DFT results

Calculations on Ti2MoC3 in Immm with r2SCAN meta-GGA yield a volume of 10 Å³ per atom. Calculations on orthorhombic WMoN in Pbcm with r2SCAN meta-GGA yield a volume of 12 Å³ per atom. With r2SCAN meta-GGA, we obtain for tetragonal NbMoN in P4/nmm a volume of 12 Å³ per atom. With r²SCAN+U, we obtain for Cs4BiFeO6 in Amm2 a volume of 21 Å³ per atom. With r2SCAN meta-GGA, we obtain for cubic Sc4CN3 in Pm-3m a volume of 12 Å³ per atom. Calculations on monoclinic Ge6Sb3As in Pm with HSE06+D3 yield a volume of 25 Å³ per atom. Calculations on rhombohedral SbTe4 in R-3m with rev-vdW-DF2 yield a volume of 32 Å³ per atom. Calculations on monoclinic CsHgGaSe3 in C2/c with r2SCAN meta-GGA yield a volume of 32 Å³ per atom. With r2SCAN meta-GGA, we obtain for tetragonal CsZnAlAs2 in I-4m2 a volume of 26 Å³ per atom. Calculations on rhombohedral Ta4C3SCl in R3m with r2SCAN meta-GGA yield a volume of 14 Å³ per atom. With r2SCAN meta-GGA, we obtain for cubic Bi3Re3O11 in Pn-3 a volume of 12 Å³ per atom. Calculations on tetragonal Sc2CuN in P4/nmm with r2SCAN meta-GGA yield a volume of 14 Å³ per atom.